Calculated properties

According to RPBE//rev-vdW-DF2, SiHCl<sub>3</sub>(ads) → SiHCl<sub>2</sub>(ads) + Cl(ads) on tetragonal MoSi<sub>2</sub>(110) (Mo/Si termination) (remark: not checked against measurements) has an energy change of the surface reaction, each species adsorbed on its own of -0.05 eV.

At the r2SCAN+rVV10//rev-vdW-DF2 level, the reaction CH3CHO* → CH3CO* + H* on Al/Rh-terminated RhAl(110) (remark: not checked against measurements) shows an energy change of the surface reaction, each species adsorbed on its own of -0.54 eV.

According to rev-vdW-DF2//r2SCAN+rVV10, the reaction MoO2Cl2 → MoO2Cl* + Cl* at a full inhibitor layer of hexafluoroacetylacetone (enol) (bound by Hhfac → C5HO2F6* + ½ H2; 2.6 per nm²) on clean (110) facet of Mo (simulation cell cross-section 1.54 nm²) (remark: not checked against measurements; other bonds change too) has an energy of the adsorbed products relative to the separated reactants of -2.10 eV.

At the r2SCAN+rVV10 level, the reaction HfI4 → HfI3* + I* at a full inhibitor layer of butanethiol (bound by BuSH → C4H9S* + ½ H2; 6.1 per nm²) on clean (111) facet of Cu (simulation cell cross-section 1.48 nm²) (remark: not checked against measurements; a product has no bond to the surface, and might desorb; includes a rearrangement of the surface; the inhibitors move aside, over an unknown barrier) shows an energy of the adsorbed products relative to the separated reactants of -0.15 eV.

According to r2SCAN+rVV10//rev-vdW-DF2, the reaction NH3* → NH2* + H* on Ru(10-11) (remark: not checked against measurements) has an energy change of the surface reaction, each species adsorbed on its own of -0.56 eV.

According to r2SCAN+rVV10//rev-vdW-DF2, CH<sub>2</sub>NH<sub>2</sub>* → CH<sub>2</sub>* + NH<sub>2</sub>* on Si-terminated CoSi<sub>2</sub>(111) (remark: not checked against measurements) has an energy change of the surface reaction, each species adsorbed on its own of -0.97 eV.

At the rev-vdW-DF2 on r2SCAN+rVV10 geometries level, the reaction Si-CH3 + H2S → Si-SH + CH4 of one molecule with one Si-CH3 bond in organosilicate glass (SiCOH) with two methyl groups to three Si (modelled as Si27C18O45H54) (lowest found in a search over such bonds) (remark: the same calculation in r2SCAN+rVV10 missed its lab check on reaction energies; the glass is a bond-switching model) shows an energy change on reaction (starting from the free gas and the empty glass, by-product lost to the gas phase, negative if energetically favoured) of -0.69 eV.

At the r2SCAN+rVV10 level, the etch step (*Si)SiCl3 → *SiCl + SiCl2(g) (SiCl2 leaving; once the site has reacted with 2 HCl) on Si(111) with every top Si atom bearing a single H (1.15 nm^2 surface supercell) (remark: this method missed its lab check on desorption) shows an energy change of reaction through to fully separated products of 1.82 eV and a ΔE<sub>des</sub> of the gaseous product of 0.34 eV.